{"formula": "NiAs-type magnesium telluride", "sg": "No. 194", "case": "+1.5% biaxial strain in the (0001) plane", "xc": "TASK", "mean electron mass [m_e]": 0.32}
{"formula": "SiN2", "sg": "Pa-3", "xc": "DFT-PBEsol", "mean electron mass [m_e]": 0.64}
{"formula": "WSe2 (tungsten diselenide)", "sg": "No. 187", "case": "+1.8% shear strain between [11-20] and [1-100]", "xc": "DFT-r2SCAN", "remark": "doubtful", "mean electron mass [m_e]": 0.54}
{"formula": "PbMg7S6Se2", "sg": "No. 156", "xc": "DFT-HSE06", "mean electron mass [m_e]": 1.17}
{"formula": "Tl2MnF4", "sg": "No. 139", "xc": "DFT-r2SCAN", "mean electron mass [m_e]": 0.46}
{"formula": "SrCa2Te3", "sg": "No. 164", "xc": "WC", "mean electron mass [m_e]": 0.34}
{"formula": "B2NP", "sg": "No. 31", "xc": "sX-LDA", "remark": "doubtful", "mean electron mass [m_e]": 0.63}
{"formula": "MgSnPSb", "sg": "No. 24", "case": "on the lattice of MgSnPAs", "xc": "DFT-PBEsol", "remark": "doubtful", "mean electron mass [m_e]": 0.17}
{"formula": "M'-LuTaO4", "sg": "P2/c", "case": "+1.5% biaxial strain in the (010) plane, other dimensions held", "xc": "DFT-PBEsol", "mean electron mass [m_e]": 1.97}
{"formula": "BaSrSb2O6", "sg": "No. 8", "xc": "LAK", "mean electron mass [m_e]": 0.32}
{"formula": "ZnAl2SnO6", "sg": "No. 146", "xc": "DFT-r2SCAN", "mean electron mass [m_e]": 0.35}
{"formula": "Zn2CdTe3", "sg": "Cmc21", "xc": "DFT-r2SCAN", "mean electron mass [m_e]": 0.11}
{"formula": "Sn3Ge3Cl16", "sg": "P1", "case": "+4.5% uniaxial strain along [100]", "xc": "r²SCAN+rVV10", "mean electron mass [m_e]": 1.33}
{"formula": "B2SbAs", "sg": "No. 8", "case": "+3% uniaxial strain along [100]", "xc": "r²SCAN-L", "mean electron mass [m_e]": 0.30}
{"formula": "SbH4Br", "sg": "No. 129", "xc": "EV93", "mean electron mass [m_e]": 0.67}
{"formula": "InAlSe2", "sg": "I-42d", "case": "at 0.5 GPa", "xc": "DFT-r2SCAN", "mean electron mass [m_e]": 0.34}
{"formula": "CuAgTlAlS4", "sg": "No. 82", "xc": "mBJ", "mean electron mass [m_e]": 0.25}
{"formula": "TlMgSbBr6", "sg": "No. 162", "xc": "MS2", "mean electron mass [m_e]": 0.84}
{"formula": "Pb2Cd2S3Te", "sg": "Amm2", "xc": "SG4", "mean electron mass [m_e]": 0.36}
{"formula": "LiCd2ScTe4", "sg": "No. 121", "xc": "DFT-HSE06", "mean electron mass [m_e]": 0.44}
{"formula": "AgInSiSe4", "sg": "No. 82", "xc": "DFT-PBEsol", "mean electron mass [m_e]": 0.14}
{"formula": "C18H8N4O2", "sg": "No. 12", "case": "at 1 GPa", "xc": "HSE06+D3", "remark": "doubtful", "mean electron mass [m_e]": 1.30}
{"formula": "WMoAs2Br2", "sg": "P3m1", "xc": "DFT (LDA)", "mean electron mass [m_e]": 0.40}
{"formula": "MgZnPb2P4O16", "sg": "No. 12", "xc": "DFT-r2SCAN", "mean electron mass [m_e]": 0.63}